LAK on r²SCAN geometries predicts that a Ga atom (bonded to 4 O; 2.66 Å from the defect) at interstitial H (charge -1; as a hydroxyl; nearest metals In at 2.5 Å, Ga at 2.6 Å, Ga at 2.7 Å, In at 2.8 Å and Ga at 2.9 Å) in amorphous InGaZnO₄ (a-InGaZnO₄) (remark: such values missed their lab check; a learned potential made the glass; metals trap two of the electrons, and in HSE06 such forms are almost never as stable as charge +1) has a ⁷¹Ga QCC (C_Q) of 26.4 MHz.
HSE06 on r²SCAN geometries predicts that a Ga atom (bonded to 4 O; 2.60 Å from the defect) at an O vacancy (charge +2; the missing O was bonded to 3 Ga; nearest metals Ga at 2.4 Å, Ga at 2.5 Å, Ga at 2.6 Å, Ga at 3.5 Å and Ga at 3.5 Å) in amorphous Ga₂O₃ (a-Ga₂O₃) (remark: such values missed their lab check; a learned potential made the glass; includes a lasting rearrangement of the glass) has a ⁷¹Ga QCC (C_Q) of 15.6 MHz.
LAK on r²SCAN geometries predicts that a Ga atom (bonded to 4 O; 2.63 Å from the defect) at an O vacancy (charge +2; the missing O was bonded to 1 In, 1 Ga and 2 Zn; nearest metals Zn at 2.4 Å, Zn at 2.4 Å, Ga at 2.6 Å, Zn at 3.3 Å and Ga at 3.4 Å) in amorphous In-Ga-Zn oxide (In:Ga:Zn = 1:1:2) (remark: such values missed their lab check; a learned potential made the glass; includes a lasting rearrangement of the glass) has a ⁷¹Ga QCC (C_Q) of 27.4 MHz.
HSE06 on r²SCAN geometries predicts that a Ga atom (bonded to 4 O; 3.73 Å from the defect) at interstitial H (charge +1; as a hydroxyl; nearest metals Zn at 2.4 Å, In at 2.4 Å, Zn at 2.5 Å, Zn at 2.7 Å and Zn at 2.7 Å) in amorphous In-Ga-Zn oxide (In:Ga:Zn = 1:3:2) (remark: such values missed their lab check; a learned potential made the glass) has a ⁷¹Ga QCC (C_Q) of 12.9 MHz.
r2SCAN predicts that a Ga atom (bonded to 4 O; 3.60 Å from the defect) at interstitial H (charge -1; as H on metal; nearest metals Ga at 1.6 Å, Ga at 2.5 Å, Ga at 2.8 Å, Ga at 3.0 Å and Ga at 3.3 Å) in amorphous Ga-Zn-O with Ga:Zn = 5:1 (remark: such values missed their lab check; a learned potential made the glass; usually not the lowest form at this charge) has a ⁷¹Ga QCC (C_Q) of -17.0 MHz and an asymmetry parameter η of the electric field gradient tensor of 0.20.
r²SCAN with semicore states gives a Ga atom (bonded to 4 O at 1.80 to 1.85 Å) (the lower in coupling of 2 such) in In-Ga-Zn oxide (amorphous, 1:2:1 metal atomic ratio) (pristine, quenched model 3) (remark: such values missed their lab check; a learned potential made the glass) a ⁷¹Ga QCC (C_Q) of -12.6 MHz.